- methylated amorphous SiO2 (a model of SiOCH), with 2.8 Si-CH3 and 1.4 OH per nm², reaction OH* + FC6H4NH2 → C6H5FN* + H2O, 1.45 nm² cell, gas at 10 Pa: transition-state theory on r²SCAN+rVV10 (remark: this method missed its lab check on sticking probabilities; one patch of a glass that a learned potential made; the slab may have a lower form; with estimated vibrations) Arrhenius activation energy of the reaction from the adsorbed state (250 °C) 1.70 eV, log10 of the prefactor of the reaction from the adsorbed state in s⁻¹ (250 °C) 12.0, log10 of the rate constant of the reaction from the adsorbed state in s⁻¹ (250 °C) -4.5, log10 of the reverse rate constant in s⁻¹ (250 °C) 2.7, log10 of the reaction probability per collision (250 °C) -14.2